Computed values

Ac2OsIrI (space group #187) | r2SCAN+rVV10 | mean atomic volume: 30.9 Å^3/atom
KMgI3 (space group #176) | r2SCAN+rVV10 | volumetric mass density: 3.85 g cm⁻³ | formation energy ΔEcp relative to the most competing phases: 43 meV atom⁻¹ | E_coh per atom: 2.79 eV per atom